We ran HSE06 hybrid DFT on F on O's site next to interstitial H in HfO2 (Pca21) (charge -1, spin 1/2, on the O site with 3 Hf at a mean 2.10 Å, about C1 symmetry, nucleus: O with 3 Hf at 2.07 to 2.15 Å, 2.07 Å from the atom with the most spin) (remark: this charge is never the stable one; the electron may be partly the host's own) and found that its smallest-magnitude principal value of the ¹⁷O hyperfine tensor is -5.42 MHz, its ¹⁷O principal hyperfine coupling constant (middle by magnitude) is -5.60 MHz, its principal component of A(¹⁷O) with the largest absolute value is -21.6 MHz and its core correction A1c to the ¹⁷O Fermi-contact hyperfine coupling is 3.70 MHz.
We ran HSE06 hybrid DFT on a pair made of gallium on the aluminum site and magnesium on the aluminum site in α-Al2O3 (charge +2, spin 3/2, about C1 symmetry, nucleus: O with 4 Al at 1.87 to 2.02 Å, 4.47 Å from the atom with the most spin) and found that its smallest-magnitude principal value of the ¹⁷O hyperfine tensor is 0.97 MHz, its ¹⁷O principal hyperfine coupling constant (middle by magnitude) is 1.07 MHz, its principal component of A(¹⁷O) with the largest absolute value is -21.3 MHz and its core correction A1c to the ¹⁷O Fermi-contact hyperfine coupling is 6.15 MHz.